Computed values

| crystal | symmetry | case | method | remark | result |
|---|---|---|---|---|---|
| FeGa4 | Im-3m, No. 229 | (110) face | r2SCAN meta-GGA | on (110), next to Ga | energy barrier for H2O dissociation from the molecularly adsorbed state (r²SCAN) 0.63 eV; dissociative adsorption barrier of gas-phase H2O (r2SCAN) 0.31 eV; DFT-r2SCAN transition-state energy for bond cleavage in H2O 0.312 eV |
| Sc2ZrN3 | Immm, No. 71 | (103) face | r2SCAN meta-GGA | on (103), O next to Zr, H to N and Zr | energy barrier for H2O dissociation from the molecularly adsorbed state (r²SCAN) 0.07 eV; DFT-r2SCAN transition-state energy for bond cleavage in H2O -0.582 eV |
| ordered Hf0.25Zr0.75 | P6_3/mmc, No. 194 | (20-21) face | r2SCAN meta-GGA | on (20−21), nearest to Zr | energy barrier for H2O dissociation from the molecularly adsorbed state (r²SCAN) 0.20 eV; DFT-r2SCAN transition-state energy for bond cleavage in H2O -0.785 eV |
| YSc2AsTe3 | P2_1/m, No. 11 | (001) face | r2SCAN meta-GGA | on (001), O next to Sc, H to Te and Y | energy barrier for H2O dissociation from the molecularly adsorbed state (r²SCAN) 0.82 eV |
| MnCo5Ge3 | P6_3/mcm, No. 193 | (10-10) face | r2SCAN meta-GGA | on the second side of (10−10), next to Co | energy barrier for H2O dissociation from the molecularly adsorbed state (r²SCAN) 1.10 eV; dissociative adsorption barrier of gas-phase H2O (r2SCAN) 0.62 eV; final-state energy for H2O dissociation onto adjacent sites (r2SCAN) 0.05 eV; DFT-r2SCAN transition-state energy for bond cleavage in H2O 0.615 eV |
| Ni4GeSi3 | P21/m | (012) surface | r2SCAN meta-GGA | on (012), nearest to Si | energy barrier for H2O dissociation from the molecularly adsorbed state (r²SCAN) 0.37 eV; final-state energy for H2O dissociation onto adjacent sites (r2SCAN) -2.10 eV; DFT-r2SCAN transition-state energy for bond cleavage in H2O -0.164 eV |
| Y2Cu2Zn | Immm, No. 71 | (001) face | r2SCAN meta-GGA | on (001), O next to Y, H to Cu and Y | energy barrier for H2O dissociation from the molecularly adsorbed state (r²SCAN) 0.35 eV; final-state energy for H2O dissociation onto adjacent sites (r2SCAN) -3.02 eV; DFT-r2SCAN transition-state energy for bond cleavage in H2O -0.648 eV |
| TiMo3As4 | Pm, No. 6 | (011) face | r2SCAN meta-GGA | on the second side of (011), next to Mo and Ti | energy barrier for H2O dissociation from the molecularly adsorbed state (r²SCAN) 0.58 eV; DFT-r2SCAN transition-state energy for bond cleavage in H2O -0.389 eV; final-state energy for H2O dissociation onto adjacent sites (r2SCAN) -1.59 eV |